PET-OMAD-S (machine-learned potential) gives a neutral Au vacancy defect in BaPd2Au4 (I4/mmm, #139) (28-atom cell, from the pure elements) an E_f of 0.7 eV. MACE-MPA-0 (machine-learned potential) predicts that a neutral Co vacancy defect (next to 11 Co and 1 V) in VCo8 (I4/mmm, #139) (27-atom cell, V-rich) has an E_f of 1.9 eV. MACE-MPA-0 (machine-learned potential) predicts that a neutral H interstitial in Sr14CaMg (P4/mmm, #123) (32-atom cell, from the pure elements) has an E_f of -0.8 eV. r²SCAN predicts that a neutral Cu vacancy in Mg3AgCu2 (P4/mmm) (24-atom cell, from the pure elements) has an E_f of 0.5 eV. GGA-PBEsol gives a neutral Si vacancy defect (site 3 of 3) in ScNiSi3 (Cmmm, #65) (50-atom cell, from the pure elements) an E_f of 2.4 eV. SCAN+rVV10 gives a neutral H interstitial in Na2CaSnBr6 (R3, #146) (30-atom cell, from the pure elements) (remark: doubtful: it includes the strain energy of another functional's geometry) an E_f of 1.9 eV. HSE predicts that a neutral Te vacancy defect in Cd8S5SeTe2 (Pmm2, #25) (32-atom cell, from the pure elements) (remark: doubtful: it includes the strain energy of another functional's geometry) has an E_f of 2.8 eV. r2SCAN+SOC gives a neutral Nb vacancy defect in NbWMo2 (P4/mmm, #123) (32-atom cell, from the pure elements) an E_f of 4.7 eV. PET-OMat-S (machine-learned potential) predicts that a neutral Ti-on-Pt antisite in TiPt2Ga (Pmmn, #59) (32-atom cell, from the pure elements) has an E_f of 1.1 eV. r²SCAN predicts that a neutral O interstitial in Ag5InF8 (I-4, #82) (28-atom cell, from the pure elements) has an E_f of 1.9 eV. r2SCAN+rVV10+SOC gives a neutral Cd vacancy defect (next to 2 S and 2 Se) in Cd3Zn2S3Se2 (Imm2, #44) (30-atom cell, from the pure elements) (remark: doubtful: it includes the strain energy of another functional's geometry) an E_f of 3.6 eV. PET-OMat-S (machine-learned potential) predicts that a neutral Mg vacancy defect in Cu3Au-type MgPt3 (32-atom cell, Pt-rich) has an E_f of 0.7 eV. DFT-LDA predicts that a neutral H interstitial in Li2SiO3 (Cmc2_1, #36) (36-atom cell, from the pure elements) (remark: doubtful: it includes the strain energy of another functional's geometry) has an E_f of 3.3 eV. r²SCAN predicts that a neutral C interstitial in Sr3Ca4Zn (P4/mmm, #123) (32-atom cell, from the pure elements) has an E_f of 0.4 eV. rVV10 predicts that a neutral B interstitial in Sb3Te2S (P-3m1, #164) (48-atom cell, from the pure elements) (remark: doubtful) has an E_f of 2.4 eV. GGA-PBEsol predicts that a neutral Al vacancy defect (site 1 of 3) in Ga4Al3N5P2 (Cm, #8) (28-atom cell, from the pure elements) has an E_f of 3.2 eV. r2SCAN+rVV10 gives a neutral native Sc interstitial in Sc3GaAl4N8 (Cm, #8) (32-atom cell, from the pure elements) an E_f of 5.2 eV. GGA-PBEsol gives a neutral Si-on-Rh antisite in ScRhCuSi2 (I-4m2, #119) (25-atom cell, from the pure elements) an E_f of 1.7 eV. r²SCAN predicts that a neutral N vacancy defect (next to 4 Hf and 2 Nb) in Hf4NbC2N3 (C2/m, #12) (30-atom cell, from the pure elements) has an E_f of 3.3 eV. r2SCAN+SOC gives a neutral C interstitial in TaRu2Pt (P4/mmm, #123) (32-atom cell, from the pure elements) (remark: doubtful: it includes the strain energy of another functional's geometry) an E_f of 0.2 eV. PET-OMat-S (machine-learned potential) gives a neutral Mo vacancy defect in β-Mn-type Mo3Co2N (24-atom cell, from the pure elements) an E_f of 2.0 eV. HSE predicts that a neutral Pd-on-Bi antisite in Bi2Pd (Fm-3m) (24-atom cell, Pd-rich) (remark: doubtful: it includes the strain energy of another functional's geometry) has an E_f of 0.2 eV. SOGGA predicts that a neutral vanadium vacancy defect (site 2 of 5) in V11Ir (C2/m, #12) (24-atom cell, V-rich) (remark: doubtful: it includes the strain energy of another functional's geometry) has an E_f of 3.4 eV. BLYP gives a neutral Mg-on-Zn antisite (next to 1 Se and 3 Te) in MgZn3SeTe3 (Cm, #8) (32-atom cell, from the pure elements) (remark: doubtful: it includes the strain energy of another functional's geometry) an E_f of -0.9 eV.